First-principles data

ordered Hf0.5Zr0.5 [P-6m2], -1.5% biaxial strain parallel to (0001) / DFT (r2SCAN) (remark: doubtful) / E_strain 6.622 meV atom⁻¹
TiO2 [P3221] / MS2 (remark: doubtful: it includes the strain energy of another functional's geometry) / ΔH_f -3.08 eV/atom [experiment: TiO2 (phase not stated): formation enthalpy -218 kcal/mol, or -3.151 eV/atom (291 K, crystalline)]
P-Ti3AlC, P = 2 GPa / SevenNet-0 (machine-learned potential) / average volume per atom 14.4 A^3/atom
Pb2SbBr [P3m1] / DFT (r2SCAN) / hole effective mass (harmonic mean over directions) 0.808 mₑ
bcc tantalum / DFT (PBE) / average DOS within approximately ±0.2 eV of the Fermi level 1.349 states/eV per atom / average band velocity magnitude at E_F 5.872 10⁵ m/s
cubic CsGeI3 [Pm-3m] / DFT (PBEsol) / bulk modulus 21 GPa
vanadium(II) bromide (VBr2) [P-3m1], lattice parameters set to VI2 values / DFT (PBEsol) / largest single-site spin moment (m_max) 2.534 μ_B
Ag3CuAu2Sn2 [Pm] / DFT (r2SCAN) / ΔH_f 0.00 eV/atom